Calculations on a N-on-As substitution in gallium arsenide (GaAs) (charge 0) with DFT-r2SCAN (remark: such values missed their lab check; one k-point can split like atoms by about 0.3 eV) yield an initial-state As 3d binding-energy shift from the perfect crystal (mean over 11 atoms 3.9 Å from the defect's centre) of 0.00 eV.